Simulation summary

Compound	Symmetry	System	Theory	Remark	Result
MoC	#187	Re dissolved, element-rich limits at μ_i = μ_i(pure element) or where a vacancy formation energy reaches zero, other compounds neglected	PBEsol on r²SCAN geometries	the same calculation in r2SCAN missed its lab check; this route is in doubt	equilibrium activation energy of diffusion by Mo vacancies, from its most stable site (Mo-rich) 9.70 eV; equilibrium activation energy of diffusion by Mo vacancies, from its most stable site (C-rich) 9.25 eV
AlMo₃	#223	Nb dissolved, element-rich limits at μ_i = μ_i(pure element) or where a vacancy formation energy reaches zero, other compounds neglected	DFT (r2SCAN)	this method missed its lab check; this route is in doubt	equilibrium activation energy of diffusion by Mo vacancies, from its most stable site (Mo-rich) 6.85 eV; equilibrium activation energy of diffusion by Mo vacancies, from its most stable site (Al-rich) 6.50 eV
Mo₃Si	#223	Pt dissolved, element-rich limits at μ_i = μ_i(pure element) or where a vacancy formation energy reaches zero, other compounds neglected	DFT (r2SCAN)	this method missed its lab check; this route is in doubt	equilibrium activation energy of diffusion by Mo vacancies, from its most stable site (Mo-rich) 5.76 eV; equilibrium activation energy of diffusion by Mo vacancies, from its most stable site (Si-rich) 3.57 eV